{"formula": "Si₃N₄/GaN structure with polar interfaces", "case": "N vacancy (charge +3; 3.3 Å into the GaN from the interface at the N face (000-1) of GaN; nearest its centre are Ga at 2.4 Å, Ga at 2.4 Å and Ga at 2.4 Å) in a stack", "xc": "PBEsol on HSE06 geometries", "remark": "atoms' shifts narrowly missed their lab check; one small model of the interface", "change in Ga 2p binding energy on introducing the defect (initial-state model, single atom, lower in value of 2 kinds of site 2.4 Å from the defect centre) [eV]": 1.82, "initial-state ΔBE(Ga 2p) due to the defect (avg. of 2 atoms, higher ΔBE of 2 site types 2.4 Å from defect center) [eV]": 1.96, "defect-induced initial-state ΔEB(Ga 2p) for one atom at a distance of 2.6 Å from the defect center [eV]": 1.68, "defect-induced initial-state ΔEB(N 1s) for one atom at a distance of 2.7 Å from the defect center [eV]": 1.70, "defect-induced initial-state ΔEB(N 1s) for one atom at a distance of 3.1 Å from the defect center [eV]": 1.37, "change in N 1s binding energy on introducing the defect (initial-state model, 4-atom average at 3.2 Å from the defect centre) [eV]": 1.33}
{"formula": "SiO₂/GaN(11̄00) stack", "case": "N vacancy with added 2 H (charge 0; spin moment 1 μB; 0.3 Å into the amorphous SiO2 from the interface; nearest its centre are O at 1.5 Å, H at 1.7 Å and H at 2.2 Å) in a stack", "xc": "PBEsol on HSE06 geometries", "remark": "atoms' shifts narrowly missed their lab check; one small model of the interface; atoms move off their sites; a lower structure may be missing", "initial-state ΔBE(Ga 2p) due to the defect (single atom, higher ΔBE of 2 site types 2.8 Å from defect center) [eV]": 0.02, "defect-induced initial-state ΔEB(Ga 2p) for one atom at a distance of 2.9 Å from the defect center [eV]": -0.13, "defect-induced initial-state ΔEB(N 1s) for one atom at a distance of 3.0 Å from the defect center [eV]": 0.18, "defect-induced initial-state ΔEB(N 1s) for one atom at a distance of 3.1 Å from the defect center [eV]": -0.04, "defect-induced initial-state ΔEB(Si 2p) for one atom at a distance of 3.2 Å from the defect center [eV]": -0.08, "defect-induced initial-state ΔEB(N 1s) for one atom at a distance of 3.5 Å from the defect center [eV]": -0.09}